DFT results

## Ga2BaH2 (#164), +3% uniaxial strain along [0001]
rev-vdW-DF2 results
computed band gap: 0.00 eV